Computed values

* orthorhombic Ag₂HgSnTe₂Se₂ (Fmm2): r2SCAN+SOC (remark: The undoped crystal's own electrons and holes change the coefficient by 10 μV/K or more up to 10¹⁹ per cm³ at 300 K, up to 10²⁰ at 600 K and up to 10²⁰ at 900 K, and the second set's often at heavier doping and lower temperature too. Those values, of which some even have their sign reversed, hang on the overlap, and on giving electrons and holes the same relaxation time. r2SCAN can close a real gap. HSE06 gives these bands a gap of 0.12 eV) intrinsic carrier conc. (T = 300 K) 4.6e+18 per cm³, intrinsic carrier conc. (T = 600 K) 1.7e+19 per cm³, intrinsic carrier conc. (T = 900 K) 4.1e+19 per cm³